Calculated properties

| Crystal | System | Method | Remark | Result |
|---|---|---|---|---|
| amorphous In-Ga-Zn oxide (In:Ga:Zn = 2:1:2) | Zn atom (bonded to 5 O at 1.94 to 2.24 Å), defect-free, quenched sample 3 | LAK on r²SCAN geometries | such values missed their lab check; a learned potential made the glass | nuclear quadrupole coupling constant C_Q of ⁶⁷Zn -12.0 MHz |
| amorphous mixed oxide of indium, gallium and zinc in the atomic proportions 1:2:1 | Zn atom (bonded to 4 O; 3.53 Å from the defect) at an O vacancy holding one H (charge +1; as H on metal; the missing O was bonded to 1 In, 1 Ga and 1 Zn; nearest metals Ga at 1.7 Å, Zn at 1.9 Å, In at 2.9 Å, Zn at 3.5 Å and Ga at 3.5 Å) | HSE06 on r²SCAN geometries | such values missed their lab check; a learned potential made the glass; includes a lasting rearrangement of the glass | nuclear quadrupole coupling constant C_Q of ⁶⁷Zn 20.2 MHz |
| amorphous InGaZnO$_{4}$ (a-InGaZnO$_{4}$) | Zn atom (bonded to 4 O; 2.58 Å from the defect) at interstitial H (charge +1; as a hydroxyl; nearest metals Ga at 2.3 Å, Ga at 2.4 Å, Zn at 2.6 Å, Zn at 2.6 Å and Ga at 2.9 Å) | LAK on r²SCAN geometries | such values missed their lab check; a learned potential made the glass; the sign means little, as η is near 1 | nuclear quadrupole coupling constant C_Q of ⁶⁷Zn 19.3 MHz |
| amorphous In-Zn oxide (In:Zn = 1:5) | Zn atom (bonded to 4 O at 1.94 to 2.06 Å) (the lower in coupling of 2 such), defect-free, quenched sample 2 | HSE06 on r²SCAN geometries | such values missed their lab check; a learned potential made the glass | nuclear quadrupole coupling constant C_Q of ⁶⁷Zn 15.4 MHz |
| amorphous mixed oxide of indium, gallium and zinc in the atomic proportions 3:1:2 | Zn atom (bonded to 5 O; 3.52 Å from the defect) at interstitial H (charge -1; as H on metal; nearest metals Ga at 1.6 Å, Zn at 2.1 Å, In at 3.1 Å, Zn at 3.2 Å and In at 3.3 Å) | r2SCAN meta-GGA | such values missed their lab check; a learned potential made the glass; usually not the lowest form at this charge; includes a lasting rearrangement of the glass | nuclear quadrupole coupling constant C_Q of ⁶⁷Zn -23.3 MHz; quadrupolar asymmetry parameter η$_{Q}$ 0.79 |
| amorphous mixed oxide of indium, gallium and zinc in the atomic proportions 4:2:3 | Zn atom (bonded to 4 O; 2.30 Å from the defect) at interstitial H (charge +1; as a hydroxyl; nearest metals Zn at 2.3 Å, Zn at 2.4 Å, In at 2.7 Å, In at 2.8 Å and Ga at 2.9 Å) | r2SCAN meta-GGA | such values missed their lab check; a learned potential made the glass; the structure isn't a minimum in HSE06; includes a lasting rearrangement of the glass | nuclear quadrupole coupling constant C_Q of ⁶⁷Zn 12.2 MHz; quadrupolar asymmetry parameter η$_{Q}$ 0.51 |
| amorphous In-Zn mixed oxide with a molar In-to-Zn ratio of 1:2 | Zn atom (bonded to 4 O at 1.91 to 2.28 Å), defect-free, melt-quenched sample 1 | LAK on r²SCAN geometries | such values missed their lab check; a learned potential made the glass | nuclear quadrupole coupling constant C_Q of ⁶⁷Zn 52.7 MHz |
| amorphous mixed oxide of indium, gallium and zinc in the atomic proportions 1:3:2 | Zn atom (neighbours O at 1.91, 1.98 and 2.05 Å; H at 1.65 Å; nearest metal Ga at 3.03 Å; 1.65 Å from the defect) at interstitial H (charge -1; as H on metal; nearest metals Zn at 1.7 Å, Zn at 1.7 Å, Zn at 2.4 Å, Zn at 3.1 Å and In at 3.1 Å) | LAK on r²SCAN geometries | such values missed their lab check; a learned potential made the glass; usually not the lowest form at this charge; the sign means little, as η is near 1 | nuclear quadrupole coupling constant C_Q of ⁶⁷Zn -20.5 MHz; quadrupolar asymmetry parameter η$_{Q}$ 1 |
| amorphous mixed oxide of indium, gallium and zinc in the atomic proportions 1:1:2 | Zn atom (bonded to 4 O at 1.87 to 2.12 Å), defect-free, melt-quenched sample 6 | LAK on r²SCAN geometries | such values missed their lab check; a learned potential made the glass | nuclear quadrupole coupling constant C_Q of ⁶⁷Zn 26.4 MHz |
| amorphous mixed oxide of indium, gallium and zinc in the atomic proportions 5:1:6 | Zn atom (bonded to 4 O; 2.91 Å from the defect) at interstitial H (charge -1; as H on metal; nearest metals In at 1.9 Å, In at 2.0 Å, In at 2.2 Å, Zn at 2.9 Å and In at 3.5 Å) | LAK on r²SCAN geometries | such values missed their lab check; a learned potential made the glass; usually not the lowest form at this charge; includes a lasting rearrangement of the glass | nuclear quadrupole coupling constant C_Q of ⁶⁷Zn -10.4 MHz |
| amorphous In-Ga-Zn oxide (In:Ga:Zn = 5:1:3) | Zn atom (bonded to 4 O at 1.90 to 2.02 Å), defect-free, quenched sample 3 | r2SCAN meta-GGA | such values missed their lab check; a learned potential made the glass | nuclear quadrupole coupling constant C_Q of ⁶⁷Zn 22.5 MHz; quadrupolar asymmetry parameter η$_{Q}$ 0.26 |
| amorphous In-Zn mixed oxide with a molar In-to-Zn ratio of 2:1 | Zn atom (bonded to 4 O at 1.91 to 2.07 Å), defect-free, melt-quenched sample 2 | LAK on r²SCAN geometries | such values missed their lab check; a learned potential made the glass; the sign means little, as η is near 1 | nuclear quadrupole coupling constant C_Q of ⁶⁷Zn -27.6 MHz |
| amorphous Ga-Zn oxide (Ga:Zn = 1:1) | Zn atom (bonded to 4 O; 3.99 Å from the defect) at an O vacancy (charge +2; the missing O was bonded to 1 Ga and 2 Zn; nearest metals Ga at 1.8 Å, Zn at 2.1 Å, Zn at 2.2 Å, Ga at 3.2 Å and Zn at 3.5 Å) | r2SCAN meta-GGA | such values missed their lab check; a learned potential made the glass | nuclear quadrupole coupling constant C_Q of ⁶⁷Zn 21.4 MHz; quadrupolar asymmetry parameter η$_{Q}$ 0.68 |
| amorphous In-Zn mixed oxide with a molar In-to-Zn ratio of 1:3 | Zn atom (bonded to 4 O at 1.93 to 2.12 Å), defect-free, melt-quenched sample 2 | r²SCAN with semicore states | such values missed their lab check; a learned potential made the glass | nuclear quadrupole coupling constant C_Q of ⁶⁷Zn 26.4 MHz |
| amorphous Ga-Zn mixed oxide with a molar Ga-to-Zn ratio of 1:5 | Zn atom (bonded to 4 O and 1 H; to 4 O without the defect; 2.01 Å from the defect) at interstitial H (charge -1; as H on metal; nearest metals Zn at 1.7 Å, Zn at 2.0 Å, Zn at 2.2 Å, Zn at 3.0 Å and Ga at 3.2 Å) | HSE06 on r²SCAN geometries | such values missed their lab check; a learned potential made the glass; usually not the lowest form at this charge | nuclear quadrupole coupling constant C_Q of ⁶⁷Zn -26.2 MHz |
| amorphous In-Ga-Zn oxide (In:Ga:Zn = 1:3:6) | Zn atom (with a share of the trapped electrons; neighbours O at 2.02, 2.05 and 2.12 Å; nearest metal Ga at 2.34 Å; 1.62 Å from the defect) at an O vacancy (charge 0; the missing O was bonded to 1 Ga and 2 Zn; nearest metals Ga at 1.5 Å, Zn at 1.6 Å, Zn at 2.6 Å, Ga at 2.9 Å and Zn at 3.7 Å) | LAK on r²SCAN geometries | such values missed their lab check; a learned potential made the glass; includes a lasting rearrangement of the glass | nuclear quadrupole coupling constant C_Q of ⁶⁷Zn -23.6 MHz; quadrupolar asymmetry parameter η$_{Q}$ 0.61 |
| amorphous mixed oxide of indium, gallium and zinc in the atomic proportions 2:1:1 | Zn atom (bonded to 4 O; 3.27 Å from the defect) at interstitial H (charge -1; as a hydroxyl; nearest metals Ga at 2.4 Å, In at 2.7 Å, In at 2.9 Å, Zn at 2.9 Å and In at 3.1 Å) | HSE06 on r²SCAN geometries | such values missed their lab check; a learned potential made the glass; the structure isn't a minimum in HSE06; it may ionize in a larger cell; metals trap two of the electrons, and in HSE06 such forms are almost never as stable as charge +1; includes a lasting rearrangement of the glass | nuclear quadrupole coupling constant C_Q of ⁶⁷Zn 25.0 MHz |
| amorphous mixed oxide of indium, gallium and zinc in the atomic proportions 3:2:1 | Zn atom (bonded to 5 O; 2.26 Å from the defect) at interstitial H (charge -1; as a hydroxyl; nearest metals Zn at 2.3 Å, In at 2.5 Å, Ga at 2.6 Å, In at 2.8 Å and In at 3.4 Å) | r2SCAN meta-GGA | such values missed their lab check; a learned potential made the glass; it may ionize in a larger cell; metals trap two of the electrons, and in HSE06 such forms are almost never as stable as charge +1 | nuclear quadrupole coupling constant C_Q of ⁶⁷Zn -15.4 MHz; quadrupolar asymmetry parameter η$_{Q}$ 0.56 |
| amorphous mixed oxide of indium, gallium and zinc in the atomic proportions 3:1:1 | Zn atom (bonded to 4 O at 1.90 to 2.04 Å), defect-free, melt-quenched sample 1 | HSE06 on r²SCAN geometries | such values missed their lab check; a learned potential made the glass | nuclear quadrupole coupling constant C_Q of ⁶⁷Zn 28.7 MHz |
| amorphous In-Zn oxide (In:Zn = 1:1) | Zn atom (bonded to 4 O; 3.67 Å from the defect) at an O vacancy holding one H (charge +1; as H on metal; the missing O was bonded to 4 In; nearest metals In at 2.1 Å, In at 2.2 Å, In at 2.2 Å, In at 2.4 Å and Zn at 3.5 Å) | LAK on r²SCAN geometries | such values missed their lab check; a learned potential made the glass | nuclear quadrupole coupling constant C_Q of ⁶⁷Zn 22.6 MHz |
| amorphous mixed oxide of indium, gallium and zinc in the atomic proportions 2:1:3 | Zn atom (bonded to 3 O and 1 H; to 4 O without the defect; 2.01 Å from the defect) at an O vacancy holding one H (charge +1; as H on metal; the missing O was bonded to 1 In, 1 Ga and 2 Zn; nearest metals Ga at 1.8 Å, Zn at 2.0 Å, Zn at 2.4 Å, In at 2.6 Å and Zn at 3.5 Å) | HSE06 on r²SCAN geometries | such values missed their lab check; a learned potential made the glass | nuclear quadrupole coupling constant C_Q of ⁶⁷Zn 29.4 MHz |
| amorphous mixed oxide of indium, gallium and zinc in the atomic proportions 1:1:4 | Zn atom (bonded to 4 O; 3.88 Å from the defect) at interstitial H (charge -1; as a hydroxyl; nearest metals In at 2.4 Å, Zn at 2.5 Å, In at 2.6 Å, Zn at 2.6 Å and Ga at 3.5 Å) | r2SCAN meta-GGA | such values missed their lab check; a learned potential made the glass; it may ionize in a larger cell; metals trap two of the electrons, and in HSE06 such forms are almost never as stable as charge +1 | nuclear quadrupole coupling constant C_Q of ⁶⁷Zn 16.9 MHz; quadrupolar asymmetry parameter η$_{Q}$ 0.56 |